DFT results

HfPdNiGa (F-43m) | r²SCAN | bulk modulus K: 175 GPa